Calculated properties

crystal & space group & case & theory & remark & result \\
\hline
aminated m-HfO$_2$(001) surface with bridging NH$_2$ and bridging OH coverages of 3.8 and 3.8 nm⁻², respectively & - & As atom (bonded to 3 H, and to Hf of the surface) of intact adsorbed AsH3, adsorbate coverage of 0.95 per nm² & PBEsol ΔSCF on r²SCAN+rVV10 geometries & its lab check passed, but had no case like this; the surface is metastable, as it has a lower form; its calibration, in a metal, may not carry over & core-level As 3d5/2 binding energy (from the vacuum level of the adsorbate-free surface, calibrated to one measured line) 47.71 eV \\
adsorbate-free Co (0001) facet & - & F atom (bonded to 3 Co of the surface) of the adsorbed product of the step WF6 → WF5* + F*, adsorbate coverage of 1.19 per nm² & r²SCAN ΔSCF on r²SCAN+rVV10 geometries & its lab check passed, but had no case like this; the product may have lower forms & core-level F 1s binding energy (from the Fermi level, calibrated to one measured line) 683.78 eV \\
the reaction Ru(hfac)2(CO)2* → Ru(hfac)2(CO)* + CO* on Ru(0001) precovered with 12.6 Si per nm² & - & 1.59 nm² cell, hfac: hexafluoroacetylacetonate & harmonic transition-state theory on RPBE//rev-vdW-DF2 & an adsorbed state may be short-lived; the layer has a lower arrangement that the search missed; the surface itself rearranges; the search may have missed a lower arrangement of the layer; may be too fast, as any rise to the separated fragments isn't counted; the reactant is unbound in this method, so this means little & log10 of the forward rate constant in s⁻¹ (200 °C) -1.2; log10 of the forward rate constant in s⁻¹ (300 °C) 1.2; log10 of the forward rate constant in s⁻¹ (400 °C) 2.9 \\
CH$_2$NH(ads) on NiAl(100) with Al termination & - & - & r²SCAN+rVV10//rev-vdW-DF2 & the same calculation in rev-vdW-DF2 missed its lab check on binding energies & harmonic free energy of adsorption at 10 Pa (200 °C) -1.72 eV; harmonic free energy of adsorption at 10 Pa (300 °C) -1.45 eV; harmonic free energy of adsorption at 10 Pa (400 °C) -1.18 eV \\
Si–Si bond scission by OH⁻ in water for the silicon model cluster SiH(SiH$_3$)$_2$–SiH$_3$ & - & associative pathway, 4 additional explicit waters, etchant concentration 1 mol/L & ωB97M-V/C-PCM//B3LYP-D4 & this method missed its lab check; the change with temperature is unreliable & log10 of the Eyring rate per bond in s⁻¹ (80 °C, 1 mol/L of etchant) 3.4 \\
aqueous oxidation of the Ge-Ge bond of GeH-Ge at a corner of a ten-atom cage cut from germanium and capped with H, as on a (111) face (a cluster model of germanium) by HO2⁻ & - & stepwise oxidative pathway, 1 M etchant, 3 added explicit waters & PBE0-D3(BJ)/SMD//B3LYP-D4 & this method missed its lab check; ωB97M-V's barriers for Ge and SiGe are far above those from measured etch rates & Gibbs energy barrier at 25 °C (largest rise from the reactants or any minimum reached first) 108.7 kJ/mol; log10 of the Eyring rate per bond in s⁻¹ (25 °C, 1 mol/L of etchant) -6.3 \\
Ta$_2$N & P$\bar{3}$1m, #162 & interstitial Br diffusion, along [001], the slowest diffusion direction & r²SCAN+rVV10 + harmonic transition-state theory on rescaled r²SCAN geometries and vibrations & not checked against measurements; the lowest interstitial has a host atom off its site, which may take a high barrier to reach; in the undisturbed crystal it would dissolve less, bind to vacancies more strongly and perhaps move faster; the small cell strains the interstitial, raising its energy; the small cell strains the saddle, raising its energy; most of the impurity would be trapped at vacancies, so a measured diffusivity would be lower; reaching this path from the most stable site may cost more & log10 of the diffusivity in m²/s (100 °C) -38.6; log10 of the diffusivity in m²/s (400 °C) -24.5; log10 of the diffusivity in m²/s (800 °C) -18.0; activation energy of diffusion (Arrhenius slope at 400 °C) 2.34 eV; log10 of the diffusion prefactor D0 in m²/s (400 °C) -7.0 \\
the reaction AlH(CH3)2* → AlH(CH3)* + CH3* on Al/Ir-terminated IrAl(110) precovered with 3.9 Al per nm² & - & 1.02 nm² cell & rev-vdW-DF2 & this method missed its lab check on clean surfaces' barriers; it may split as it lands; the saddle is mainly another motion than the bond's breaking & activation barrier from the adsorbed reactant 0.66 eV \\